First-principles data

S_O defect near the amorphous HfO2/1L MoS2 interface, d = 0.9 Å from interface 2 into a-HfO2, local coordination 3 × Hf by HISS (remark: one site in one model; shallow levels aren't counted; a nearby site is lower; a lower state of another sort isn't counted; includes a wider rearrangement of the stack; a more oxidized form may be more stable) → stable charge with the Fermi level at the VBM of monolayer MoS2 6 e, stable charge with the Fermi level at the CBM of monolayer MoS2 0.00 e
bare Co(0001), band of the symmetric Co-O stretch of O bonded to three Co and Mo (mixed with the Mo-O stretch of O bonded to three Co and Mo; one mode per cell) at the reacting site after the step MoOCl4 → MoOCl3* + Cl*, 0.8 nm² cell by rev-vdW-DF2 (remark: such values missed their lab check in r2SCAN+rVV10; the product may have lower forms) → harmonic wavenumber 356 cm-1
ordered Hf0.5Zr0.5O2 (Pc), Y-for-Hf substitution, polar orthorhombic phase, Hf and Zr in alternate (001) planes, charge +1, spin 1, about C1 symmetry, nucleus: Y with 7 O at 2.15 to 2.40 Å, part of the defect, 4.63 Å from the atom with the most spin by DD-PBE0 on HSE06 geometries (remark: a lower, rearranged state exists; the defect's images may have set the spin's place; the isotropic part lacks core polarization) → isotropic ⁸⁹Y hyperfine coupling a -1.27 MHz, axial ⁸⁹Y hyperfine coupling b (A∥ = a + 2b) -0.53 MHz
cubic Y2O3, Ge-for-Y substitution, at the Y site with 6 O neighbors (average distance 2.28 Å), spin moment 0 μB in the -1 charge state and 1 μB in the -2 charge state, with the -1 charge state in a metastable structure by DD-r2SCAN (remark: one vibration describes it poorly; the carrier changes its orbital on the way; from an extrapolated curve; such barriers missed their lab check, and real ones can be far lower) → classical capture barrier from the configuration-coordinate curves (electron capture at charge -1) 0.04 eV
antipolar orthorhombic Pbca Hf0.5Zr0.5O2 with 3.12% uncompensated O vacancies on the O sites, coherent with the (001) plane of the polar phase at -2% biaxial strain, in its own most stable orientation, one SQS supercell (Hf16Zr16O62) by r2SCAN+rVV10 → effective coordination number of Hf 6.8, mean bond length of Hf 2.135 Å, effective coordination number of Zr 6.4, mean bond length of Zr 2.144 Å, effective coordination number of O 3.4, mean bond length of O 2.137 Å
otherwise Cl-saturated Ge(001)(2×1), reaction AsH2C(CH3)3(g) → AsHC(CH3)3* + H* (dissociative adsorption) at the two atoms of one dimer (bare Ge and bare Ge), 2.56 nm² surface cell by rev-vdW-DF2//r2SCAN+rVV10 (remark: not checked against measurements) → adsorption energy before reaction (negative if bound) -1.67 eV, reaction energy (from the separated reactants to the product) -1.54 eV
wurtzite AlN, Al antisite on the N site, spin state with total moment 1 μB for defect charge -1 and 0 μB for defect charge -2 by r2SCAN → mass-weighted displacement ΔQ between the charge states (-1/-2) 1.45 amu^½ Å, largest displacement of an atom between the charge states (-1/-2) 0.14 Å
initially bare monoclinic HfO2(-111), then modified (O replaced by S: 3.1 per nm²), recoil ejection of S from the surface, kick along the outward normal to the S atom, which has 2 S-Hf bonds to the surface and is outermost, 1.31 nm² cell at 0 K, one trajectory after a recoil of 7.964 eV by r2SCAN molecular dynamics → rise of the S (at 7.99 fs) 0.54 Å, rise of the S (at 17.16 fs) 1.07 Å, rise of the S (at 26.46 fs) 1.51 Å, rise of the S (at 40.28 fs) 2.03 Å, rise of the S (at 56.77 fs) 2.55 Å, rise of the S (at 74.75 fs) 3.03 Å
Ni2 Si1 (Pnma), Sn-for-Ni substitution, most favorable crystallographically distinct site by PBEsol on r2SCAN geometries (remark: not checked against measurements) → solution energy (against bulk Sn and bulk Ni) 3.48 eV
layered hexagonal (held flat) AlN with In on 12.5% of the cation sites and La on 12.5% of the cation sites, stress-free, one quasi-random Al36In6La6N48 cell by PBEsol (remark: not checked against measurements) → lattice constant a 3.457 Å, lattice constant c 4.536 Å
amorphous In-Zn oxide (In:Zn = 5:1), In atom (bonded to 6 O; 3.90 Å from the defect) at interstitial H (charge -1; as H on metal; nearest metals In at 1.7 Å, In at 2.5 Å, In at 3.1 Å, In at 3.3 Å and In at 3.4 Å) by r2SCAN (remark: such values missed their lab check, which had only other elements; a learned potential made the glass; usually not the lowest form at this charge; includes a lasting rearrangement of the glass) → quadrupole coupling C_Q of ¹¹⁵In -297 MHz, field-gradient asymmetry η 0.61
gaseous Mg(NH2)(NHtBu), name: amido(tert-butylamido)magnesium by binary-encounter-Bethe (BEB) theory on G0W0 levels//ωB97X-D3(BJ) (remark: not checked against measurements) → electron-impact ionization rate coefficient (Maxwellian electrons, kT = 2 eV) 8.5e-16 m³/s, electron-impact ionization rate coefficient (Maxwellian electrons, kT = 3 eV) 5.6e-15 m³/s, electron-impact ionization rate coefficient (Maxwellian electrons, kT = 5 eV) 3.2e-14 m³/s, electron-impact ionization rate coefficient (Maxwellian electrons, kT = 10 eV) 1.5e-13 m³/s
CHNH2* → CHNH* + H* on D0₂₃-ZrAl3(110), Al-terminated by rev-vdW-DF2 → N-H distance in the transition state (breaking bond) 1.26 Å, magnitude of the transition state's imaginary frequency (rigid slab) 850 cm-1, net Bader charge on the adsorbate in the transition state -1.55 e, zero-point correction to the forward barrier -0.18 eV
clean anatase TiO2(101), B atom (bonded to 3 F, and to O of the surface) of intact adsorbed BF3, surface concentration Γ = 0.86 nm⁻² by HSE06 ΔSCF on r2SCAN+rVV10 geometries (remark: not checked against measurements) → core-level B 1s binding-energy shift (relative to B bonded to 3 F in gaseous BF3) -3.85 eV
α-quartz SiO2, Cd-for-Si substitution, charge +1, spin 3/2, about C1 symmetry, nucleus: O with 2 Si at 1.61 to 1.63 Å, 5.04 Å from the atom with the most spin by HSE06 (remark: a lower, rearranged state exists) → isotropic ¹⁷O hyperfine coupling a -2.61 MHz, axial ¹⁷O hyperfine coupling b (A∥ = a + 2b) -6.42 MHz, quadrupole coupling eQVzz/h of ¹⁷O -5.00 MHz, field-gradient asymmetry η 0.63, net spin on the atom (in its Voronoi cell) 0.102 electrons, net s spin on the atom (in its PAW sphere) 0.002 electrons
the reaction Ni(CH2CHCH2)2* → Ni(CH2CHCH2)* + CH2CHCH2* on Si-terminated NiSi2(111) precovered with 15.6 Si per nm², 1.15 nm² cell by harmonic transition-state theory on optB88-vdW//rev-vdW-DF2 (remark: the same calculation in rev-vdW-DF2 missed its lab check on clean surfaces' barriers; may be too fast, as any rise to the separated fragments isn't counted) → log10 of the forward rate constant in s⁻¹ (200 °C) 11.7, log10 of the forward rate constant in s⁻¹ (300 °C) 12.0, log10 of the forward rate constant in s⁻¹ (400 °C) 12.1, log10 of the reaction probability per collision from the gas (300 °C) 0.0
amorphous indium gallium zinc oxide with an atomic ratio of In:Ga:Zn = 1:1:2, O atom (neighbours Ga at 1.87 Å (which has 4 O), Zn at 2.00 Å (4 O), In at 2.04 Å (4 O); 2.48 Å from the defect) at an O vacancy (charge +2; the missing O was bonded to 1 In, 1 Ga and 1 Zn; nearest metals In at 2.2 Å, Ga at 2.3 Å, Zn at 2.4 Å, Zn at 3.2 Å and Zn at 3.3 Å), broadening width 1 eV, energies corrected to reproduce the experimental peak in ZnO by r2SCAN with half a core hole (remark: not checked against measurements; a learned potential made the glass) → peak cross-section of the O K-edge absorption (1st of 3 peaks) 0.45 Mb, peak cross-section of the O K-edge absorption (2nd of 3 peaks) 1.14 Mb, peak cross-section of the O K-edge absorption (3rd of 3 peaks) 0.47 Mb
corundum (Al2O3), C-Si pair (C_O–Si_Al), charge +2, C1 symmetry, atom: the defect's Si, with 5 O and 1 C as neighbours by r2SCAN → on-site force constant (stiffest axis, with all other atoms held) 38.3 eV/Å², on-site force constant (middle axis, with all other atoms held) 26.5 eV/Å², on-site force constant (softest axis, with all other atoms held) 21.4 eV/Å²
gaseous P(iPr)3, name: triisopropylphosphine by ωB97M-V without VV10//ωB97X-D3(BJ) → dipole moment 1.30 D
amorphous indium gallium zinc oxide with an atomic ratio of In:Ga:Zn = 2:1:2, O atom (of a hydroxyl; neighbours Zn at 1.99 Å (which has 4 O), Ga at 2.05 Å (6 O), Zn at 2.08 Å (5 O); H at 0.969 Å; 0.97 Å from the defect) at interstitial H (charge +1; as a hydroxyl; nearest metals Zn at 2.3 Å, Ga at 2.5 Å, Zn at 2.5 Å, In at 2.7 Å and Ga at 2.9 Å) by r2SCAN with a full core hole (remark: such values missed their lab check; a learned potential made the glass) → shift of the onset of the O K-edge absorption (relative to the same atom without the defect) 1.05 eV, shift of the centroid of the O K-edge absorption (relative to the same atom without the defect) 0.79 eV
gas-phase protolysis MoO2(acac)2 + HN(CH3)2 → MoO2(N(CH3)2)(acac) + Hacac, Hacac: acetylacetone (enol), acac: acetylacetonate by ωB97M-V//ωB97X-D3(BJ) → Eckart tunneling factor at the highest transition state (100 °C) 1, Eckart tunneling factor at the highest transition state (200 °C) 1, Eckart tunneling factor at the highest transition state (300 °C) 1, Eckart tunneling factor at the highest transition state (400 °C) 1
amorphous indium gallium zinc oxide with an atomic ratio of In:Ga:Zn = 10:1:1, O atom (bonded to 3 In at 2.02 to 2.19 Å), pristine, quenched model 5 by r2SCAN with semicore states (remark: such values missed their lab check; a learned potential made the glass) → quadrupole coupling C_Q of ¹⁷O 4.85 MHz
amorphous GaZnO_x (Ga/Zn = 1/1), Zn atom (bonded to 4 O; 3.07 Å from the defect) at interstitial H (charge +1; as a hydroxyl; nearest metals Ga at 2.4 Å, Ga at 2.5 Å, Ga at 2.6 Å, Zn at 2.9 Å and Zn at 3.1 Å) by HSE06 on r2SCAN geometries (remark: such values missed their lab check; a learned potential made the glass; includes a lasting rearrangement of the glass) → quadrupole coupling C_Q of ⁶⁷Zn 26.7 MHz
the reaction Ni(tmeda)(CH3)Cl* → Ni(tmeda)Cl* + CH3* on Ni(111), tmeda: tetramethylethylenediamine by rev-vdW-DF2 (remark: the barrier may be far too high, as the path may not begin at the reactant's lowest pose; the saddle is mainly another motion than the bond's breaking; further bonds break past the saddle) → Ni-C distance in the transition state (breaking bond) 1.91 Å, magnitude of the transition state's imaginary frequency (rigid slab) 35 cm-1, net Bader charge on the adsorbate in the transition state 0.01 e, zero-point correction to the forward barrier 0.00 eV